At the ωB97M-V/SMD//B3LYP-D4 level, Si–C bond cleavage in the SiC or SiCO cluster model Si(OH)F2-CH2SiH3 by NH2O⁻ in aqueous solution (3 extra explicit H2O, [etchant] = 1 M, associative pathway) (remark: this method missed its lab check) shows a gas-phase electronic term ΔE‡_gas of the Gibbs energy of activation at 25 °C of 129.6 kJ mol⁻¹, a solvation contribution to the Gibbs free energy of activation (implicit solvent, 25 °C) of -0.7 kJ mol⁻¹, a ZPE contribution to ΔG‡ at 25 °C of -13.1 kJ mol⁻¹, a thermal enthalpy term in the activation free energy at 25 °C of -1.0 kJ mol⁻¹ and an entropic barrier −TΔS‡ at 25 °C of 3.6 kJ mol⁻¹.
According to HISS, interstitial O near the interface of amorphous HfO2 on amorphous SiO2 (4.0 Å into the amorphous SiO2 from interface 1, bonded to 2 O at charge +2, bonded to 3 Hf at charge -2) (remark: one site in one model; a metastable level in HSE06; the defect moves or rebonds away from this site; its depth differs with its charge; the same calculation in HSE06 missed its lab check) has a (0/-1) charge transition level above the VBM of amorphous HfO2 of 2.59 eV.
According to r²SCAN, a Ga atom (bonded to 5 O; 3.75 Å from the defect) at an O vacancy (charge 0; the missing O was bonded to 2 Ga and 1 Zn; nearest metals Zn at 1.3 Å, Ga at 1.5 Å, Ga at 2.9 Å, Ga at 3.2 Å and Ga at 3.3 Å) in amorphous In-Ga-Zn oxide (In:Ga:Zn = 1:4:1) (remark: not checked against measurements; a learned potential made the glass; with the core hole its sign may differ) has an initial-state ΔBE(Ga 1s) vs. the Ga mean in the defect-free film of -0.26 eV and an initial-state Ga 1s core-level shift (CLS) from the same atom's binding energy in the pristine structure of -0.06 eV.
At the LAK on r2SCAN geometries level, an O atom (bonded to 2 In and 1 Ga; 2.86 Å from the defect) at an O vacancy (charge +2; the missing O was bonded to 3 In and 1 Ga; nearest metals Ga at 2.2 Å, In at 2.3 Å, In at 2.8 Å and Ga at 3.9 Å) in amorphous mixed oxide of indium, gallium and zinc in the atomic proportions 10:1:1 (remark: such values missed their lab check; a learned potential made the glass; includes a lasting rearrangement of the glass) shows a ¹⁷O quadrupole coupling constant (C_Q) of 2.81 MHz.